Simulation summary

formula	symmetry	theory	remark	result
Al3ScGa4O12	P1	MACE-MPA-0 (machine-learned potential)	-	transverse speed of sound in a polycrystal 4.105 km/s; elastic Debye temperature 617.6 K
MgCd2ZnTe2S2	P1	PET-OMat-S (machine-learned potential)	-	transverse speed of sound in a polycrystal 1.964 km/s; elastic Debye temperature 214.7 K
NiRu3Al4	Im-3m	DFT (PBEsol)	-	transverse speed of sound in a polycrystal 3.851 km/s; elastic Debye temperature 544.9 K
AgNa2LiO2	C2/c	PBEsol+D3	-	transverse speed of sound in a polycrystal 2.017 km/s; elastic Debye temperature 279.8 K
GeC3Si12	R3	PET-MAD-S 1.6 (machine-learned potential)	-	transverse speed of sound in a polycrystal 4.719 km/s; elastic Debye temperature 636.7 K
MgCaTe4	P21/c	SevenNet-0 (machine-learned potential)	-	transverse speed of sound in a polycrystal 1.115 km/s; elastic Debye temperature 117.7 K
TiGe2O6	C2	MACE-MPA-0 (machine-learned potential)	-	transverse speed of sound in a polycrystal 2.463 km/s; elastic Debye temperature 318.4 K
TcReAg2O8	I-4	r2SCAN meta-GGA	-	transverse speed of sound in a polycrystal 1.433 km/s; elastic Debye temperature 201.2 K
Na3BaSr2P3	Amm2	MACE-MPA-0 (machine-learned potential)	-	transverse speed of sound in a polycrystal 2.799 km/s; elastic Debye temperature 309.4 K
MgZn3Cl8	P1	SevenNet-l3i5 (machine-learned potential)	-	transverse speed of sound in a polycrystal 1.300 km/s; elastic Debye temperature 136.2 K
TaFe3	Fm-3m	EAM (force field)	-	transverse speed of sound in a polycrystal 2.438 km/s; elastic Debye temperature 355.8 K
InY3O6	Pc	DFT (PBEsol)	-	transverse speed of sound in a polycrystal 3.284 km/s; elastic Debye temperature 460.7 K
L12-ordered Au3Ag	-	DFT (PBE)	-	transverse speed of sound in a polycrystal 1.203 km/s; elastic Debye temperature 155.6 K; highest zone-centre vibration of the computed cell 156.4 cm⁻¹
ordered Mg0.25Zn0.75F2	Immm	SevenNet-l3i5+D3(BJ) (machine-learned potential)	-	transverse speed of sound in a polycrystal 2.857 km/s; elastic Debye temperature 420.2 K
ordered La2Hf0.5Ti1.5O7	R-3m	MACE-MPA-0 (machine-learned potential)	-	transverse speed of sound in a polycrystal 3.684 km/s; elastic Debye temperature 515.7 K
ordered GaAl0.5In0.5O3	R3	MACE-MPA-0 (machine-learned potential)	-	transverse speed of sound in a polycrystal 3.745 km/s; elastic Debye temperature 571.6 K
Lu4S5O	C2	MACE-MPA-0+D3(BJ) (machine-learned potential)	-	transverse speed of sound in a polycrystal 2.072 km/s; elastic Debye temperature 251.2 K
ordered Na0.25Li0.75I	Pm-3m	DFT (PBEsol)	-	transverse speed of sound in a polycrystal 1.761 km/s; elastic Debye temperature 192.2 K
SnSiGe2O8	P-1	SevenNet-0 (machine-learned potential)	-	transverse speed of sound in a polycrystal 4.499 km/s; elastic Debye temperature 692.5 K
Zn3Hg3TeS2Se3	P31m	Stillinger-Weber (force field)	-	transverse speed of sound in a polycrystal 1.979 km/s; elastic Debye temperature 225.1 K
ordered Cs0.75Rb0.25Au	Im-3m	PET-MAD-S 1.6 (machine-learned potential)	-	transverse speed of sound in a polycrystal 1.056 km/s; elastic Debye temperature 104.1 K
ordered In0.2Al0.8P0.5As0.5	Cm	MACE-MPA-0 (machine-learned potential)	-	transverse speed of sound in a polycrystal 3.211 km/s; elastic Debye temperature 376.0 K
ordered Hf0.5Ti0.5WO4	P1	PET-OMat-S (machine-learned potential)	-	transverse speed of sound in a polycrystal 3.288 km/s; elastic Debye temperature 487.8 K
ordered Hf0.5Zr0.5N	P4/mmm	r2SCAN meta-GGA	-	transverse speed of sound in a polycrystal 3.975 km/s; elastic Debye temperature 577.6 K
V4Co2Ni2SiGe3	Fmm2	SevenNet-l3i5 (machine-learned potential)	-	transverse speed of sound in a polycrystal 2.291 km/s; elastic Debye temperature 320.7 K
Ti2HfVGe4Si4	C222	PET-MAD-S 1.6 (machine-learned potential)	-	transverse speed of sound in a polycrystal 3.779 km/s; elastic Debye temperature 504.1 K
Ca6SnPbO2	Fm-3m	MACE-MPA-0 (machine-learned potential)	-	transverse speed of sound in a polycrystal 3.126 km/s; elastic Debye temperature 359.6 K
ordered GaAs0.75P0.25	P-43m	DFT (PBEsol)	-	transverse speed of sound in a polycrystal 3.004 km/s; elastic Debye temperature 354.1 K
AlScGa2O6	R3	MACE-MPA-0 (machine-learned potential)	-	transverse speed of sound in a polycrystal 4.140 km/s; elastic Debye temperature 637.1 K
YSc3In2N6	Pmmm	MACE-MPA-0 (machine-learned potential)	-	transverse speed of sound in a polycrystal 4.448 km/s; elastic Debye temperature 631.1 K
FeAg3	Pm-3m	EAM (force field)	not the ground state	transverse speed of sound in a polycrystal 2.176 km/s; elastic Debye temperature 288.7 K
Zr2ScN3	Immm	PET-OMat-S (machine-learned potential)	-	transverse speed of sound in a polycrystal 4.897 km/s; elastic Debye temperature 706.6 K